{"formula": "ErSeO3Cl", "sg": "Pnma, no. 62", "xc": "HSEsol", "remark": "doubtful", "calculated energy band gap [eV]": 5.6}
{"formula": "Pt3Al", "sg": "P4/mbm, no. 127", "xc": "DFT-r2SCAN", "electronic DOS in a window of about ±0.4 eV centered on the Fermi energy [states/eV per atom]": 0.507}
{"formula": "CaCu11Si", "sg": "P-1, no. 2", "case": "neutral Si_Cu center (next to 8 Cu and 2 Si), cell size N_atoms = 26", "xc": "DFT-r2SCAN", "electronic DOS in a window of about ±0.4 eV centered on the Fermi energy [states/eV per atom]": 0.313}
{"formula": "ε-indium(II) selenide", "case": "P_Se center (site 1 of 2), 1 out of 16", "xc": "r²SCAN+D3(BJ)", "remark": "doubtful: the moment doesn't fit the electron count, so bands are partly filled on this k-mesh", "total magnetic moment per cell [μB]": 0.538, "maximum spin magnetic moment on a single atom [μB]": 0.078}
{"formula": "Ba5V5O14", "sg": "P-3m1, no. 164", "case": "As_O center (2-fold site), 1 out of 14", "xc": "DFT-PBEsol", "remark": "doubtful", "substitution energy E_sub [eV]": 4.3}
{"formula": "tetragonal barium tungsten oxide", "case": "Cs_Ba center, 1 out of 4", "xc": "DFT (LDA)", "remark": "doubtful: it includes the strain energy of another functional's geometry", "substitution energy E_sub [eV]": 5.9}
{"formula": "hexagonal Laves phase Be2W", "case": "neutral Be_W center, 36-atom cell, W-rich growth conditions", "xc": "PET-OMat-S (machine-learned potential)", "defect formation energy [eV]": 2.9}
{"formula": "PtCuAl", "sg": "P-3m1, no. 164", "case": "neutral V_Al center, cell size N_atoms = 36", "xc": "DFT-r2SCAN", "average outward displacement of the defect's nearest neighbors [Å]": -0.052, "max. displacement of host atoms [Å]": 0.232}